Computed values

With r2SCAN+SOC, we obtain for PtTiO4 [I41md] a valence-band spin-splitting energy of 14 meV and a conduction-band spin splitting Δ_c of 2 meV.
Calculations on lanthanum sesquichloride (La2Cl3) [C2/m] with r2SCAN+SOC yield a valence-band spin-splitting energy of 0.00 meV, a valence-band spin-splitting coefficient α of 0.00 eV Å, a conduction-band spin splitting Δ_c of 0.00 meV and a SOC-induced spin-splitting parameter α (conduction band) of 0.00 eV Å.
Calculations on Ga2TiF6 [C2/m] with r2SCAN+SOC yield a valence-band spin-splitting energy of 0.00 meV, a valence-band spin-splitting coefficient α of 0.00 eV Å, a conduction-band spin splitting Δ_c of 0.00 meV and a SOC-induced spin-splitting parameter α (conduction band) of 0.00 eV Å.
Calculations on IBrCl2 [P-1] with r2SCAN+SOC yield a valence-band spin-splitting energy of 0.00 meV, a valence-band spin-splitting coefficient α of 0.00 eV Å, a conduction-band spin splitting Δ_c of 0.00 meV and a SOC-induced spin-splitting parameter α (conduction band) of 0.00 eV Å.
Calculations on Pb8Cd(BO3)6 [R-3] with r2SCAN+SOC yield a valence-band spin-splitting energy of 0.00 meV, a valence-band spin-splitting coefficient α of 0.00 eV Å, a conduction-band spin splitting Δ_c of 0.00 meV and a SOC-induced spin-splitting parameter α (conduction band) of 0.00 eV Å.
With r2SCAN+SOC, we obtain for rubidium tetrachlorozincate (Rb2ZnCl4) [Pnma] a valence-band spin-splitting energy of 0.00 meV, a valence-band spin-splitting coefficient α of 0.00 eV Å, a conduction-band spin splitting Δ_c of 0.00 meV and a SOC-induced spin-splitting parameter α (conduction band) of 0.00 eV Å.
With r2SCAN+SOC, we obtain for Y2HgO4 [C2/m] a valence-band spin-splitting energy of 0.00 meV, a valence-band spin-splitting coefficient α of 0.00 eV Å, a conduction-band spin splitting Δ_c of 0.00 meV and a SOC-induced spin-splitting parameter α (conduction band) of 0.00 eV Å.
Calculations on CaY4S7 [Cm] with r2SCAN+SOC yield a valence-band spin-splitting energy of 0.00 meV and a conduction-band spin splitting Δ_c of 0.00 meV.
Calculations on CoBO3 [R-3c] with r2SCAN+SOC yield a valence-band spin-splitting energy of 0.00 meV, a valence-band spin-splitting coefficient α of 0.00 eV Å, a conduction-band spin splitting Δ_c of 0.00 meV and a SOC-induced spin-splitting parameter α (conduction band) of 0.00 eV Å.
Calculations on LiBiBr4 [C2/m] with r2SCAN+SOC yield a valence-band spin-splitting energy of 0.00 meV, a valence-band spin-splitting coefficient α of 0.00 eV Å, a conduction-band spin splitting Δ_c of 0.00 meV and a SOC-induced spin-splitting parameter α (conduction band) of 0.00 eV Å.
With r2SCAN+SOC, we obtain for C14H10O2N4 [P-1] a valence-band spin-splitting energy of 0.00 meV, a valence-band spin-splitting coefficient α of 0.00 eV Å, a conduction-band spin splitting Δ_c of 0.00 meV and a SOC-induced spin-splitting parameter α (conduction band) of 0.00 eV Å.
Calculations on C7H12NO5P [P-1] with r2SCAN+SOC yield a valence-band spin-splitting energy of 0.00 meV, a valence-band spin-splitting coefficient α of 0.00 eV Å, a conduction-band spin splitting Δ_c of 0.00 meV and a SOC-induced spin-splitting parameter α (conduction band) of 0.00 eV Å.
Calculations on Ba3(PO4)2 [R-3m] with r2SCAN+SOC yield a valence-band spin-splitting energy of 0.00 meV, a valence-band spin-splitting coefficient α of 0.00 eV Å, a conduction-band spin splitting Δ_c of 0.00 meV and a SOC-induced spin-splitting parameter α (conduction band) of 0.00 eV Å.
Calculations on Ag2HfF6 [C2/c] with r2SCAN+SOC yield a valence-band spin-splitting energy of 0.00 meV, a valence-band spin-splitting coefficient α of 0.00 eV Å, a conduction-band spin splitting Δ_c of 0.00 meV and a SOC-induced spin-splitting parameter α (conduction band) of 0.00 eV Å.
With r2SCAN+SOC, we obtain for BiRhO3 [C2/m] a valence-band spin-splitting energy of 0.00 meV, a valence-band spin-splitting coefficient α of 0.00 eV Å, a conduction-band spin splitting Δ_c of 0.00 meV and a SOC-induced spin-splitting parameter α (conduction band) of 0.00 eV Å.
Calculations on Cs3Bi7Se12 [Cm] with r2SCAN+SOC yield a valence-band spin-splitting energy of 8 meV, a valence-band spin-splitting coefficient α of 0.34 eV Å, a conduction-band spin splitting Δ_c of 10 meV and a SOC-induced spin-splitting parameter α (conduction band) of 0.26 eV Å.
Calculations on KLiCdSe2 [P3m1] with r2SCAN+SOC yield a valence-band spin-splitting energy of 0.00 meV and a conduction-band spin splitting Δ_c of 0.00 meV.
With r2SCAN+SOC, we obtain for NaAgPtF6 [P-31c] a valence-band spin-splitting energy of 0.00 meV, a valence-band spin-splitting coefficient α of 0.00 eV Å, a conduction-band spin splitting Δ_c of 0.00 meV and a SOC-induced spin-splitting parameter α (conduction band) of 0.00 eV Å.
Calculations on K3VO4 [I-42m] with r2SCAN+SOC yield a valence-band spin-splitting energy of 0.00 meV and a conduction-band spin splitting Δ_c of 0.00 meV.
With r2SCAN+SOC, we obtain for Cs2In2Bi2O [C2/m] a valence-band spin-splitting energy of 0.00 meV, a valence-band spin-splitting coefficient α of 0.00 eV Å, a conduction-band spin splitting Δ_c of 0.00 meV and a SOC-induced spin-splitting parameter α (conduction band) of 0.00 eV Å.
With r2SCAN+SOC, we obtain for C4H4O2 [P21] a valence-band spin-splitting energy of 0.00 meV and a conduction-band spin splitting Δ_c of 0.00 meV.
Calculations on AuIrSe4 [P2/m] with r2SCAN+SOC yield a valence-band spin-splitting energy of 0.00 meV, a valence-band spin-splitting coefficient α of 0.00 eV Å, a conduction-band spin splitting Δ_c of 0.00 meV and a SOC-induced spin-splitting parameter α (conduction band) of 0.00 eV Å.
With r2SCAN+SOC, we obtain for CsAgIn2Br8 [P-3] a valence-band spin-splitting energy of 0.00 meV, a valence-band spin-splitting coefficient α of 0.00 eV Å, a conduction-band spin splitting Δ_c of 0.00 meV and a SOC-induced spin-splitting parameter α (conduction band) of 0.00 eV Å.
Calculations on CsTlI4 [P21/c] with r2SCAN+SOC yield a valence-band spin-splitting energy of 0.00 meV, a valence-band spin-splitting coefficient α of 0.00 eV Å, a conduction-band spin splitting Δ_c of 0.00 meV and a SOC-induced spin-splitting parameter α (conduction band) of 0.00 eV Å.